Computed values

O1 Ti1 V3 in P4/nmm, compare: mixture; LDA; volume in LDA: 11.22 Å³ per atom; formation energy in LDA: -1.192 eV per atom; largest moment on an atom in LDA: 0.00 μB
Pb4Bi2Te in R-3m, compare: mixture; LDA; volume in LDA: 32.44 Å³ per atom; formation energy in LDA: -0.040 eV per atom
Ge1 K7 O8 P1 in P2_1, compare: mixture; LDA; volume in LDA: 16.48 Å³ per atom; formation energy in LDA: -2.162 eV per atom
Ag3 Li1 in Pm-3m, compare: elements; LDA; volume in LDA: 15.26 Å³ per atom; formation energy in LDA: -0.155 eV per atom
N6 Ti1 Zr5 in P-3m1, compare: mixture; LDA; volume in LDA: 11.17 Å³ per atom; formation energy in LDA: -2.117 eV per atom
K1 Li1 Lu2 O4 in R3m, compare: mixture; LDA; volume in LDA: 13.17 Å³ per atom; formation energy in LDA: -3.121 eV per atom
Ge1 La2 in I4/mmm, compare: elements; LDA; volume in LDA: 27.79 Å³ per atom; formation energy in LDA: -0.621 eV per atom; largest moment on an atom in LDA: 0.00 μB
Co1 Cu11 In4 S16 in P-4m2, compare: mixture; LDA; volume in LDA: 17.96 Å³ per atom; formation energy in LDA: -0.408 eV per atom; largest moment on an atom in LDA: 0.00 μB
Sn2GeAs2 in R-3m, compare: mixture; LDA; volume in LDA: 22.46 Å³ per atom; formation energy in LDA: -0.007 eV per atom
Ge2 In1 Ni3 in P6/mmm, compare: mixture; LDA; volume in LDA: 14.13 Å³ per atom; formation energy in LDA: -0.350 eV per atom
B2 Cs1 Hf1 O9 Rb1 W1 in P2_1, compare: mixture; LDA; volume in LDA: 16.84 Å³ per atom; formation energy in LDA: -2.775 eV per atom
CaNbN2 in R-3m, compare: mixture; LDA; volume in LDA: 11.56 Å³ per atom; formation energy in LDA: -1.567 eV per atom